Computed values

With rev-vdW-DF2, we obtain for SiF₂CH₃* dissociation into CH₃* and SiF₂* on the Co/Si-terminated CoSi₂(110) surface a breaking C-Si bond distance at the TS of 2.17 Å, an imaginary frequency of the transition state (magnitude, rigid slab) of 173 1/cm, a Bader charge on the adsorbate in the transition state (net) of -0.22 e and a ZPVE correction to the forward barrier height of -0.03 eV.